DFT results

Calculations on Ba2LaBiO6 (space group Fm-3m) with r2SCAN yield a principal EFG component V_zz at the Ba site of 0.00 ×10²¹ V/m², a principal EFG component V_zz at the La site of 0.00 ×10²¹ V/m², a principal EFG component V_zz at the Bi site of 0.00 ×10²¹ V/m², a principal EFG component V_zz at the O site of 6.39 ×10²¹ V/m², an asymmetry parameter η of the O EFG tensor of 0.00 and a magnitude of e²qQ/h at the O site of 3.95 MHz.
Calculations on CoLaP2 (space group P4/nmm, No. 129) with r2SCAN yield an E_f of -1.03 eV atom⁻¹.
With r2SCAN, we obtain for Cu4GaPd7 (space group P-3m1, No. 164) a volume-normalised absorption cross-section of a small spherical particle in water over 400–700 nm of 21 μm²/μm³ and a volume-normalised absorption cross-section of a small spherical particle in water over 700–1350 nm of 4.6 μm²/μm³.
With r2SCAN+rVV10, we obtain for CsRbSe2 (space group P-62m) an E_f of -1.12 eV atom⁻¹.